Simulation summary

Crystal  Method  Remark  ΔE_rxn (species adsorbed separately) [eV]
the reaction CH3C* → CH3* + C* on Al-terminated Al3Ti(110)  optB88-vdW//rev-vdW-DF2  not checked against measurements  0.69